{"formula": "NbWSSe₃", "sg": "P3m1", "case": "-1.6% biaxial strain in the (0001) plane", "xc": "HSEsol", "theoretical band gap [eV]": 0.00}
{"formula": "TaNb₃Ni₄Ga₄", "sg": "P4̄3m", "xc": "r2SCAN", "theoretical band gap [eV]": 0.34}
{"formula": "HfZrTi₂N₄", "sg": "Cmmm", "xc": "HISS", "theoretical band gap [eV]": 0.00}
{"formula": "KLiPdCl₆", "sg": "P312", "case": "-2.4% biaxial strain in the (11-20) plane, other dimensions held", "xc": "PBEsol", "theoretical band gap [eV]": 1.51}
{"formula": "GeBi2SeTe3", "sg": "R3m", "case": "+2.4% biaxial strain in the (11-20) plane", "xc": "HISS", "theoretical band gap [eV]": 0.32}
{"formula": "Na₃PoF", "sg": "Pm3̄m", "xc": "HSE06", "theoretical band gap [eV]": 2.19}
{"formula": "Pb₃SiGe₈", "sg": "P1", "xc": "PBEsol", "theoretical band gap [eV]": 0.00}
{"formula": "zinc-blende indium mononitride", "case": "-2.4% biaxial strain in the (001) plane", "xc": "SCAN", "theoretical band gap [eV]": 0.00, "observed": "unstrained InN (zincblende, F-43m): band gap 0.61 eV (direct)"}
{"formula": "ZnAlAsS", "sg": "R3m", "case": "-3.6% biaxial strain in the (0001) plane, other dimensions held", "xc": "LC-ωPBE", "theoretical band gap [eV]": 6.86}
{"formula": "Ga2SeS", "sg": "P3m1", "case": "+1% uniaxial strain along [1-100]", "xc": "r²SCANh", "theoretical band gap [eV]": 2.18}
{"formula": "La6LuScO2", "sg": "Fm-3m", "xc": "HSE06", "theoretical band gap [eV]": 0.00}
{"formula": "CsKAuAs", "sg": "Ama2", "xc": "HSE06", "theoretical band gap [eV]": 1.71}